Calculated properties

compound, system, method, remark, quadrupole coupling C_Q of ¹⁷O [MHz], field-gradient asymmetry η
low-density a-InGaZnO4 model with ρ = 5.53 g·cm⁻³, "O atom (of a hydroxyl; neighbours Zn at 2.09 Å (which has 4 O), Ga at 2.11 Å (5 O), In at 2.15 Å (5 O); H at 0.993 Å; 0.99 Å from the defect) at interstitial H (charge +1; as a hydroxyl; nearest metals Zn at 2.5 Å, In at 2.6 Å, Zn at 2.6 Å, Ga at 2.7 Å and Zn at 2.9 Å)", r2SCAN meta-GGA, "such values missed their lab check; a learned potential made the glass; the structure isn't a minimum in HSE06; includes a lasting rearrangement of the glass; the sign means little, as η is near 1", 4.53, 0.81